{"compound": "CrSCl", "system": "nanosheet, bilayer, parallel stacking, Cl over Cr", "method": "LAK", "remark": "doubtful", "EA [eV]": 5.68}
{"compound": "Zn2Si", "space_group": "Fm-3m, No. 225", "method": "DFT-PBEsol", "bulk elastic modulus [GPa]": 83}
{"compound": "CoCr3", "space_group": "Pm-3n, No. 223", "method": "MACE-MPA-0 (machine-learned potential)", "G_VRH [GPa]": 83.81, "modulus of elasticity (Hill average) [GPa]": 212.7, "elastic tensor component C11 [GPa]": 282.5, "elastic tensor component C12 [GPa]": 88.50, "elastic tensor component C44 [GPa]": 76.01, "highest Gamma-point phonon wavenumber of the calculated cell [cm^-1]": 182.7}
{"compound": "AuAg", "space_group": "Pmma, No. 51", "system": "1/1 SL", "method": "MS2", "density of states within about 0.4 eV of the Fermi energy [states/eV per atom]": 0.287}
{"compound": "ordered ZnSe0.5S0.5", "space_group": "P4/nmm, No. 129", "system": "4/4 SL", "method": "DFT (LDA)", "cell volume per atom [Å3/atom]": 17.0}
{"compound": "AlNiCoTa", "space_group": "R-3m, No. 166", "system": "2/2 SL", "method": "DFT-r2SCAN", "bulk elastic modulus [GPa]": 205}
{"compound": "Ga4Co4CaSr", "space_group": "F222, No. 22", "system": "1/1 SL", "method": "DFT-r2SCAN", "cell volume per atom [Å3/atom]": 17.6}
{"compound": "ScGaInAlN4", "space_group": "Pm", "system": "1 + 1 superlattice", "method": "GAM", "reflectance R at λ = 589 nm [%]": 21.40, "index of refraction n for 589 nm light": 2.714, "imaginary part of the refractive index at 589 nm": 0.127, "index of refraction n for 193 nm light": 1.980, "imaginary part of the refractive index at 193 nm": 1.726}
{"compound": "GaAlCoIr2FeMn2", "space_group": "Pmm2, No. 25", "system": "1/1 SL", "method": "DFT (LDA)", "calculated energy band gap [eV]": 0.00}
{"compound": "SrMgBi", "space_group": "I4/mmm", "method": "DFT-r2SCAN", "cell volume per atom [Å3/atom]": 31.3}
{"compound": "Bi2Fe2Sr2N", "space_group": "C2/m, No. 12", "method": "DFT (LDA)", "remark": "not the ground state; doubtful", "formation energy per atom [eV/atom]": -0.54}
{"compound": "Pd3Cu2Sb", "space_group": "Cmmm", "method": "PET-MAD-S 1.6 (machine-learned potential)", "G_VRH [GPa]": 43.86, "modulus of elasticity (Hill average) [GPa]": 118.2, "highest Gamma-point phonon wavenumber of the calculated cell [cm^-1]": 183.4, "Poisson's ratio (Voigt–Reuss–Hill average)": 0.347, "polycrystalline longitudinal sound velocity [km s⁻¹]": 4.212, "transverse acoustic velocity v_T in polycrystalline form [km s⁻¹]": 2.037}